Calculated properties

When KAsO2 in Pbcm is calculated with r2SCAN, the maximum phonon wavenumber is 860 1/cm, the highest zone-centre LO frequency is 860 1/cm, the mean vibrational frequency is 290 1/cm, the Debye temperature ΘD based on the mean phonon frequency ⟨ω⟩ is 556 K, the largest phonon band gap is 109 1/cm and the zero-point vibrational energy is 53.9 meV atom⁻¹. When Co3O2F4 in P21/c is calculated with r2SCAN+U, the maximum phonon wavenumber is 772 1/cm, the highest zone-centre LO frequency is 765 1/cm, the mean vibrational frequency is 314 1/cm, the Debye temperature ΘD based on the mean phonon frequency ⟨ω⟩ is 602 K, the largest phonon band gap is 145 1/cm and the zero-point vibrational energy is 58.4 meV atom⁻¹.